revPBE predicts that Li2AgAlN2 in Pmn21 has a V/N of 11.2 Å³ per atom.